{"compound": "H/Si(001)-(2×1) with one subsurface P atom under the active site", "system": "reaction BH3(g) + H* → BH2* + H2(g) (exchange with a surface group; the two bonds swap partners) at a surface Si atom, 2.36 nm² supercell", "method": "r²SCAN+rVV10", "remark": "the saddle covers only a later part of the step", "d(B–Si) at the TS (bond formed) [angstrom]": 1.99, "transition-state interatomic distance of the H–H bond made in the reaction [angstrom]": 0.76, "transition-state interatomic distance of the B–H bond broken in the reaction [angstrom]": 2.01, "transition-state interatomic distance of the Si–H bond broken in the reaction [angstrom]": 3.02, "lower bound on the imaginary frequency of the transition state [cm⁻¹]": 434}
{"compound": "otherwise Br-covered Si(001)-2×1", "system": "reaction BH3(g) → BH2* + H* (dissociative adsorption) at the two atoms of one dimer (bare Si and bare Si), 2.36 nm² cell", "method": "r²SCAN+rVV10", "remark": "the saddle covers only a later part of the step", "d(B–Si) at the TS (bond formed) [angstrom]": 1.98, "d(H–Si) at the TS (bond formed) [angstrom]": 1.53, "transition-state interatomic distance of the B–H bond broken in the reaction [angstrom]": 1.85, "lower bound on the imaginary frequency of the transition state [cm⁻¹]": 298}
{"compound": "clean Si0.75Ge0.25(001)-(2×1), coherently strained to the Si lattice constant (−1.0%)", "system": "reaction BH3(g) → BH2* + H* (dissociative adsorption) at the two atoms of one dimer (bare Si and bare Si), 2.36 nm² supercell", "method": "r²SCAN+rVV10", "remark": "one random arrangement of the alloy", "d(B–Si) at the TS (bond formed) [angstrom]": 1.97, "d(H–Si) at the TS (bond formed) [angstrom]": 1.52, "transition-state interatomic distance of the B–H bond broken in the reaction [angstrom]": 1.95, "lower bound on the imaginary frequency of the transition state [cm⁻¹]": 270}
{"compound": "clean Ge(001)-(2×1) with its surface layer replaced by Si", "system": "reaction BH3(g) → BH2* + H* (dissociative adsorption) at the two atoms of one dimer (bare Si and bare Si), 2.56 nm² supercell", "method": "r²SCAN+rVV10", "remark": "the saddle covers only a later part of the step", "d(B–Si) at the TS (bond formed) [angstrom]": 1.97, "d(H–Si) at the TS (bond formed) [angstrom]": 1.52, "transition-state interatomic distance of the B–H bond broken in the reaction [angstrom]": 1.94, "lower bound on the imaginary frequency of the transition state [cm⁻¹]": 262}
{"compound": "adsorbate-free Si(001)-2×1 with one As atom on the nearest crystallographically similar top site not bonded to the site", "system": "reaction BH3(g) → BH2* + H* (dissociative adsorption) at the two atoms of one dimer (bare Si and bare Si), 2.36 nm² supercell", "method": "r²SCAN+rVV10", "d(B–Si) at the TS (bond formed) [angstrom]": 1.98, "d(H–Si) at the TS (bond formed) [angstrom]": 1.53, "transition-state interatomic distance of the B–H bond broken in the reaction [angstrom]": 1.89, "lower bound on the imaginary frequency of the transition state [cm⁻¹]": 299}
{"compound": "clean Si0.25Ge0.75(001)-(2×1), coherently strained to the Si lattice constant (−3.0%)", "system": "reaction BH3(g) → BH2* + H* (dissociative adsorption) at the two atoms of one dimer (bare Si and bare Si), 2.36 nm² supercell", "method": "r²SCAN+rVV10", "remark": "one random arrangement of the alloy", "d(B–Si) at the TS (bond formed) [angstrom]": 1.96, "d(H–Si) at the TS (bond formed) [angstrom]": 1.53, "transition-state interatomic distance of the B–H bond broken in the reaction [angstrom]": 1.92, "lower bound on the imaginary frequency of the transition state [cm⁻¹]": 293}
{"compound": "adsorbate-free Si(001)-2×1 with one Sb atom on the nearest crystallographically similar top site not bonded to the site", "system": "reaction BH3(g) → BH2* + H* (dissociative adsorption) at the two atoms of one dimer (bare Si and bare Si), 2.36 nm² supercell", "method": "r²SCAN+rVV10", "d(B–Si) at the TS (bond formed) [angstrom]": 1.97, "d(H–Si) at the TS (bond formed) [angstrom]": 1.53, "transition-state interatomic distance of the B–H bond broken in the reaction [angstrom]": 1.90, "lower bound on the imaginary frequency of the transition state [cm⁻¹]": 297}